Simulation summary

When Sc2TiN3 (I4/mmm) is calculated with r2SCAN+rVV10, the variation of reflectance R with polarisation at 633 nm is 1 points.

We ran DFT (r2SCAN) on HfNbC2 (R-3m) and found that its volume is 11.8 Å^3/atom.

When TaFeGe (Pnma) is calculated with DFT (r2SCAN), the imaginary part of the interband dielectric function averaged over 800–2500 nm is 40.3, the mean absorption cross section per unit volume of a small sphere in water at wavelengths from 700 to 1350 nm is 4.9 μm² per μm³ and the mean absorption cross section per unit volume of a small sphere in water at wavelengths from 400 to 700 nm is 13.4 μm² per μm³.

We ran rev-vdW-DF2 on KCuSe2 (P-421m) (spin-restricted) and found that its D_calc is 3.81 g/cc.

We ran DFT (r2SCAN) on V3WAl2C2 (P3m1) and found that its compression modulus is 196 GPa.

We ran r2SCAN with the gap of HSE06, with independent particles on Ag2MgSnTe4 (I-42m) and found that its largest principal static electronic refractive index n(0) is 3.05 and its Wemple–DiDomenico oscillator energy is 2.7 eV.

We ran r2SCAN with independent particles and HSE06's gap, where absorption reaches 1 per μm on ScGaO3 (P63cm) (remark: by direct transitions alone, 0.23 eV above the indirect gap) and found that its photon energy at α = 1 × 10⁴ cm⁻¹ is 5.22 eV.

We ran DFT (r2SCAN) on Sc5MgIn3(10-10) surface (P63/mcm) and found that its workfunction is 4.02 eV.

We ran r2SCAN+D4 on 2H-WSe2 (P63/mmc) and found that its D_calc is 9.08 g/cc and its formation energy with respect to competing phases is -617 meV/atom. Measurements on it find a density of 9 g/cm³ (hexagonal).

When orthorhombic GeSe (carriers: electrons, per-atom: 0.05) is calculated with DFT-PBEsol (remark: the doped crystal may be unstable), the superconducting critical temperature Tc with 0.05 extra electrons per atom is 1.2 K, the Tc (anisotropic, 0.05 e⁻/atom doping) is 1.3 K, the electron-phonon coupling constant λ at a doping of 0.05 electrons per atom is 0.51 and the logarithmically averaged phonon energy ħω_log with 0.05 added electrons per atom is 9.2 meV.

We ran r2SCAN, quasi-harmonic to first order on Ta2N (P-31m) and found that its r2SCAN-calculated average linear thermal expansivity at T = 300 K is 5.0 ×10⁻⁶ K⁻¹, its mean αL (r²SCAN, 300–1000 K) is 5.83 ×10⁻⁶ K⁻¹, its r2SCAN Grüneisen parameter γ at 300 K is 1.74 and its r2SCAN thermal pressure coefficient at 300 K is 4.47 MPa/K. As measured, Ta2N (phase not stated) has a linear thermal expansion coefficient of 5.2 10⁻⁶/K (300 to 1273 K).

We ran DFT (r2SCAN) on Cr8Tc (I4/mmm) and found that its total magnetic moment per atom is 0.00 μB per atom.